Crystal & System & Method & Hf–F separation for the bond that undergoes scission in the reaction [Å] & Mayer bond order of the Hf–F bond broken in the reaction & H–O separation for the bond that undergoes scission in the reaction [Å] & Mayer bond order of the H–O bond broken in the reaction & Hf–O distance (bond formed in the reaction) [Å] & MBO(Hf–O) for the bond formed during the reaction \\
\hline
reactant-complex minimum on the gas-phase potential energy surface for the protolysis HfF$_4$ + CH$_3$CH(CH$_3$)OH → Hf(CH$_3$CH(CH$_3$)O)F$_3$ + HF & multiplicity: singlet & ωB97X-D3(BJ) & 1.94 & 0.88 & 0.97 & 0.94 & 2.31 & 0.31 \\